Calculated properties

* lanthanum and aluminum co-doped monoclinic Hf₀.₅Zr₀.₅O₂ (P21/c) on 3.12% and 3.12% of cation sites respectively, with 1.56% of O sites vacant for charge compensation, cell and ions relaxed to zero stress, single Hf₁₅Zr₁₅LaAlO₆₃ SQS cell: PBEsol mean static permittivity (at fixed strain) 20.0, lowest principal static permittivity (at fixed strain) 16.9, middle principal static permittivity (at fixed strain) 21.1, highest principal static permittivity (at fixed strain) 22.1
* bromellite (BeO), Cr_Be, defect density 1e20 cm-3, -1 charge state, 5 unpaired spins, electron-phonon scattering not included: PBEsol (partly with r2SCAN force constants) + T-matrix and Boltzmann transport (remark: the same calculation in r2SCAN missed its lab check on dopants that give free carriers; leaves out scattering by the defect's spin or reorientation) mean phonon-defect scattering rate from the mass change alone (3 THz) 1.8 ns⁻¹, mean phonon-defect scattering rate from the mass change alone (4 THz) 8.3 ns⁻¹, mean phonon-defect scattering rate from the mass change alone (6 THz) 160 ns⁻¹, mean phonon-defect scattering rate from the mass change alone (8 THz) 140 ns⁻¹, mean phonon-defect scattering rate from the mass change alone (12 THz) 57 ns⁻¹, mean phonon-defect scattering rate from the mass change alone (16 THz) 78 ns⁻¹
* amorphous HfO₂ film surface with an areal OH density of 6.7/nm², HfCl4 adsorbed on a full inhibitor layer of trimethoxy(phenyl)silane (bound by SiPh(OMe)3 + H* → SiC8H11O2* + CH4O; 2.5 per nm²), less one molecule per cell,, 1.19 nm² supercell, gas pressure 10 Pa: transition-state theory on rev-vdW-DF2//r2SCAN+rVV10 (remark: not checked against measurements; one patch of a glass that a learned potential made; the reference layer relaxed to a lower form; with estimated vibrations) log10 of the equilibrium fractional coverage by the intact molecule, ignoring reactions (250 °C) 0.0
* 4H-SiC [P63mc], O on C's site, in its lowest form at each charge: HSE06 (remark: not checked against measurements) transition level above the valence band top at a hydrostatic volume change of -1.5% (+2/+1) 2.124 eV, transition level above the valence band top at a hydrostatic volume change of +1.5% (+2/+1) 2.007 eV, transition level above the valence band top at +2% biaxial strain in the (001) plane (+2/+1) 1.764 eV, transition level above the valence band top at -1% strain under uniaxial stress along [100] in the most favourable orientation (+2/+1) 1.974 eV, transition level above the valence band top at +1% strain under uniaxial stress along [100] in the most favourable orientation (+2/+1) 1.951 eV
* alpha-quartz SiO2 [P3221], F on O's site, net spin 1 μB at charge 0 and 0 μB at charge -1, in a metastable form at charge -1: HISS (remark: one charge is never the lowest (negative U); such values missed their lab check) relaxation energy (charge 0, from the geometry of charge -1) 1.68 eV, Huang Rhys factor (charge 0, from the geometry of charge -1) 39, effective phonon energy (charge 0, along the 0/-1 configuration coordinate) 37 meV, relaxation energy (charge -1, from the geometry of charge 0) 1.73 eV, Huang Rhys factor (charge -1, from the geometry of charge 0) 37, effective phonon energy (charge -1, along the 0/-1 configuration coordinate) 40 meV
* InGaZnO4 [P2/m], Co on Ga's site, Ga and Zn ordered in rows, charge 0, spin 2, about Cs symmetry, nucleus: O with 1 Co at 1.98 Å and 3 In at 2.20 to 2.22 Å, 1.98 Å from the atom with the most spin: r2SCAN on HSE06 geometries (remark: in a test radical the isotropic part was over 25% off the all-electron value) isotropic ¹⁷O hyperfine coupling a -17.2 MHz, axial ¹⁷O hyperfine coupling b (A∥ = a + 2b) -3.55 MHz
* one K atom on free-standing monolayer 1H-WS2 with two neighbouring S vacancies in the upper face, where it lands from below: r2SCAN+rVV10 (remark: this method missed its lab check) height above the sheet's mid-plane -3.25 Å
* clean Si(001)-2×1, strained by −1.5% in its plane, reaction Sn (adatom) + Si (top layer) → Sn (top layer) + Si (adatom) (an adatom's exchange into the top layer), 2.29 nm² cell: transition-state theory on rev-vdW-DF2//r2SCAN+rVV10 (remark: not checked against measurements; a bare dimer is flat rather than buckled in some state; a spin crossing wasn't calculated; its electronic state is in doubt) log10 of the rate constant of crossing the barrier in s⁻¹ (from an intermediate, 400 °C) 5.1, log10 of the rate constant of crossing the barrier in s⁻¹ (from an intermediate, 600 °C) 6.9, log10 of the rate constant of crossing the barrier in s⁻¹ (from an intermediate, 800 °C) 8.0, log10 of the rate constant of crossing the barrier in s⁻¹ (from an intermediate, 1000 °C) 8.8
* H interstitial in 1:3:2 (In:Ga:Zn) amorphous In-Ga-Zn oxide: r2SCAN (remark: a learned potential made the glass; not checked against measurements; the RPA puts such levels lower in energy) standard deviation over sites of the transition level (+1/-1, counting only the hydride at -1) 0.10 eV
* H scission step AlH₂(N(CH₃)₂)* → AlH(N(CH₃)₂)* + H* on the Al/Ir termination of IrAl(110): harmonic transition-state theory on optB88-vdW//rev-vdW-DF2 (remark: the same calculation in rev-vdW-DF2 missed its lab check on barriers; a bond is so stretched that an adsorbate may be little more than its pieces) log10 of the forward rate constant in s⁻¹ (200 °C) 12.2, log10 of the forward rate constant in s⁻¹ (300 °C) 12.5, log10 of the forward rate constant in s⁻¹ (400 °C) 12.6, log10 of the backward rate constant in s⁻¹ (300 °C, per site at unit coverages) 9.8
* W(110)/a-HfO₂/W(110) stack with 6.2 extra O atoms per nm², O atom (bonded to 3 Hf at 2.02 to 2.07 Å; 4.0 Å into the amorphous HfO2 from the electrode's outer plane) in a stack: PBEsol ΔSCF on r2SCAN geometries (remark: atoms' shifts narrowly missed their lab check; one small model of the interface; the stack has a lower, rebuilt form; the oxide's binding energies are probably too high) core-level O 1s binding energy (from the Fermi level, calibrated to one measured line) 531.40 eV
* fluorite-type NiSi₂, S_Si: r2SCAN (remark: not checked against measurements) isotropic principal value of the elastic dipole (positive if it expands the crystal) 4.2 eV